DFT results

Calculations on monoclinic Bi2Ba2O2Se3 (C2/m, no. 12) (300 K) with r²SCAN+rVV10 yield a frequency below which heat is carried in 100 nm grains (50%) of 51 cm-1 and a frequency below which heat is carried in 100 nm grains (90%) of 310 cm-1.

Calculations on CePO4 (P6222) (at 600 K) with r²SCAN+U yield a frequency below which heat is carried in 100 nm grains (50%) of 60 cm-1 and a frequency below which heat is carried in 100 nm grains (90%) of 292 cm-1.